crystal  symmetry  theory  lowest optical-branch frequency at the BZ center (negative for an imaginary mode) [cm⁻¹]
Ge2SbS3  P2_1/m, #11  rVV10  36.09